DFT results

When α-O in C2/m, No. 12 (-4.5% biaxial strain in the (100) plane) is calculated with rVV10, the magnetic moment is 1.00 μB/atom.
When F2FeSn2Te2 in P-4m2, No. 115 is calculated with r2SCAN, the magnetic moment is 0.00 μB/atom.
We ran PBEsol on FeNi2Te4 (iron nickel telluride) in C2/m, No. 12 (-1% biaxial strain in the (100) plane) and found that its magnetic moment is 0.00 μB/atom.
We ran MVS on the Cr-Pt compound CrPt3 in I4/mmm, No. 139 (spins alternating (110) planes) and found that its magnetic moment is 0.00 μB/atom. As measured, CrPt3 (Cu3Au type, Pm-3m) has a saturation moment per atom of 0.545 μB (0 K, ordered state).
When the Fe-Pt-Pd compound Fe4PtPd in F-43m, No. 216 (+1% uniaxial strain along [001]) is calculated with r2SCAN+rVV10, the magnetic moment is 1.99 μB/atom.
We ran optB88-vdW on UCd in P4/mmm and found that its magnetic moment is 0.77 μB/atom.
We ran LAK on Co2Ga2IrMn2Pd in P-4m2, No. 115 (at 8 GPa) and found that its magnetic moment is 1.20 μB/atom.
When CdMnSi (cadmium manganese silicide) in P4/nmm, No. 129 is calculated with HSE06, the magnetic moment is 0.00 μB/atom.